B4 magnesia, -0.8% uniaxial strain along [11-20]; PBEsol; total (electronic + ionic) dielectric constant 6.0; vs lab value: unstrained MgO (phase not stated): static permittivity 9.65 (298 K, at 100 Hz)
GaAl2PAs2 (I-4m2), +3% biaxial strain in the (001) plane; PBE (remark: doubtful); total (electronic + ionic) dielectric constant 13.2